Calculations on CrC [Fm-3m] (-0.8% biaxial strain in the (110) plane) with r2SCAN meta-GGA (remark: without LO-TO splitting) yield a highest Γ-point phonon frequency of 462 1/cm.
With RPA@r2SCAN, we obtain for ScMoV₄ [#216] a formation energy from the elements of 0.1 eV per atom.
Calculations on Ag₂ZnCl₄ [#82] with r2SCAN meta-GGA (remark: without LO-TO splitting) yield a highest Γ-point phonon frequency of 279 1/cm.
With r2SCAN+D3(BJ), we obtain for ordered PdSe₀.₇₅S₁.₂₅ [#156] a lattice parameter a of 7.258 Å, a unit cell dimension c of 4.789 Å, a density ρ of 6.255 g/cm³ and an average distance from each atom to its closest neighbor of 2.420 Å.
Calculations on KY2NbO6 [C2/m] with DFT-LDA (remark: doubtful: it includes the strain energy of another functional's geometry) yield a formation energy from the elements of -3.4 eV per atom.
Calculations on ordered CdS₀.₄Se₀.₄Te₀.₂ [#160] with PET-OMat-S+D3(BJ) (machine-learned potential) yield a single-crystal elastic constant C44 of 11.03 GPa, a Poisson's ratio (Voigt–Reuss–Hill average) of 0.375, an isotropic aggregate VP of 3.579 km/s, a transverse wave speed cT in a polycrystalline solid of 1.602 km/s and a Debye temperature from elastic constants of 176.5 K.
Calculations on Mg₂OS [#59] (at 6 GPa) with DFT (PBEsol) yield a cell volume per atom of 13 Å3/atom.
With PET-OMAD-S (machine-learned potential), we obtain for SnGeO4 [Cmmm] (remark: without LO-TO splitting) a highest Γ-point phonon frequency of 767 1/cm.
With rev-vdW-DF2, we obtain for Mn₂CoZn [#99] (+1.5% biaxial strain parallel to (100), zero out-of-plane strain) a near-Fermi-level density of states (DOS, window half-width ≈ 0.2 eV) of 1.240 states/eV per atom, a ⟨vF⟩ of 1.543 10⁵ m/s, a spin polarisation in the vicinity of the Fermi level of 0.02 % and a maximum spin magnetic moment on a single atom of 3.305 μ_B.
Calculations on niobium monotelluride (NbTe) [#194] with r2SCAN meta-GGA yield a wavenumber of the lowest-lying optical phonon at the Brillouin zone centre (negative if imaginary) of 122.0 1/cm.
Calculations on CuPd₂In [#225] (at the lattice parameters of HfPd₂In) with PET-OMAD-S (machine-learned potential) (remark: without LO-TO splitting) yield a highest Γ-point phonon frequency of 136 1/cm.
With DFT (PBEsol), we obtain for Cs₂SeI₄ [#139] a static relative permittivity of 7.
Calculations on K2GeCl6 [I4/m] with r2SCAN+D3(BJ)-ATM yield an average electronic part of the relative permittivity of 2.896 and a mean long-wavelength refractive index of 1.702.
Calculations on HfTi₂V₆Mn₃ [#71] (-3.6% biaxial strain parallel to (001), zero out-of-plane strain) with BEEF-vdW yield a near-Fermi-level density of states (DOS, window half-width ≈ 0.4 eV) of 0.991 states/eV per atom.
With DFT (PBEsol), we obtain for ScSeO₃Cl [#11] a static relative permittivity of 11.
With DFT-LDA, we obtain for LiTaIrAl [#216] (at 4 GPa) a calculated band gap of 0.3 eV.